First-principles data

Eu3(PO4)2 (P-3m1) | r²SCAN+rVV10 | net spin moment 1.6 Bohr magnetons per atom
TlCuS (#129) | r²SCAN+rVV10 | net spin moment 0.0 Bohr magnetons per atom
LaOF (P42/mmc) | DFT (r2SCAN) | net spin moment 0.0 Bohr magnetons per atom
TmOI (#129) | DFT-PBE (remark: 4f moments left out) | net spin moment 0.0 Bohr magnetons per atom
LuNi2In (Fm-3m) | DFT (r2SCAN) | net spin moment 0.0 Bohr magnetons per atom
Mn6Co2N (#139) | DFT (r2SCAN) | net spin moment 1.2 Bohr magnetons per atom
Ba2CeNbO6 (#12) | DFT (r2SCAN) | net spin moment 0.1 Bohr magnetons per atom
AgCoF4 (#63) | r²SCAN+U | net spin moment 0.0 Bohr magnetons per atom
AgPbF6 (#2) | r²SCAN+rVV10 | net spin moment 0.0 Bohr magnetons per atom
MoBr3 (#189) | r²SCAN+rVV10 | net spin moment 0.5 Bohr magnetons per atom
IrTe6F3 (#167) | r²SCAN+rVV10 | net spin moment 0.0 Bohr magnetons per atom
pyrite-type RhSe2 (#205) | DFT-PBE | net spin moment 0.0 Bohr magnetons per atom
LiMnTe2 (#156) | DFT-PBE | net spin moment 1.0 Bohr magnetons per atom
ScCr2Al4 (#139) | DFT (r2SCAN) | net spin moment 0.0 Bohr magnetons per atom
NaLaGe (#62) | hybrid DFT (HSE06) | net spin moment 0.0 Bohr magnetons per atom
Ti4MoAl5 (#12) | DFT (r2SCAN) | net spin moment 0.0 Bohr magnetons per atom
RbCuO2 (#63) | DFT (r2SCAN) | net spin moment 0.0 Bohr magnetons per atom
CsH3F4 (R3c) | DFT (r2SCAN) | net spin moment 0.0 Bohr magnetons per atom
CrP2O7 (C2) | r²SCAN+rVV10 | net spin moment 0.2 Bohr magnetons per atom
HfZr2Si3O12 (#141) | DFT (r2SCAN) | net spin moment 0.0 Bohr magnetons per atom
Mn2CoAsN (#140) | DFT (r2SCAN) | net spin moment 0.0 Bohr magnetons per atom
Zr6Co2Cu (#140) | DFT (r2SCAN) (remark: the magnetic order is undecided) | net spin moment 0.0 Bohr magnetons per atom
ullmannite-type BiIrTe | DFT (r2SCAN) | net spin moment 0.0 Bohr magnetons per atom
Co2CrBr6 (Pc) | r²SCAN+U+rVV10 (remark: the magnetic order is undecided) | net spin moment 0.2 Bohr magnetons per atom
Ba2MgFeO6 (#225) | DFT (r2SCAN) | net spin moment 0.4 Bohr magnetons per atom
LiRuO2 (Pnnm) | DFT (r2SCAN) (remark: the magnetic order is undecided) | net spin moment 0.0 Bohr magnetons per atom
Mg(OH)2 (#157) | r²SCAN+D3 | net spin moment 0.0 Bohr magnetons per atom
ZnSO4 (#82) | DFT (r2SCAN) | net spin moment 0.0 Bohr magnetons per atom
K3NbH6 (#14) | DFT (r2SCAN) | net spin moment 0.0 Bohr magnetons per atom
LuCu5S4 (Pm) | DFT (r2SCAN) | net spin moment 0.0 Bohr magnetons per atom
PbSO4 (I41/amd) | DFT (r2SCAN) | net spin moment 0.0 Bohr magnetons per atom
cubic Mg2Si | DFT-PBE | net spin moment 0.0 Bohr magnetons per atom